Calculated properties

With rev-vdW-DF2, we obtain for Al(dmap)I2 adsorbed on Al/Ni-terminated NiAl(110) (dmap: 1-dimethylamino-2-propoxide) (remark: a bond is so stretched that an adsorbate may be little more than its pieces; some starts fell apart, so it may be short-lived) a closest Al(ads)–Ni(surf) contact of 2.35 Å, a shortest bond from adsorbate Al to surface Al of 2.79 Å, a closest O(ads)–Al(surf) contact of 1.98 Å, a closest N(ads)–Al(surf) contact of 2.32 Å, a closest I(ads)–Ni(surf) contact of 2.66 Å and a closest I(ads)–Al(surf) contact of 2.90 Å.